Calculated properties

When V2Fe5 [I4/mmm] is calculated with r2SCAN + SOC, the vanadium orbital moment m_orb for S ∥ c is -0.017 Bohr magnetons and the V orbital magnetic moment (spin quantization axis along a) is -0.020 Bohr magnetons.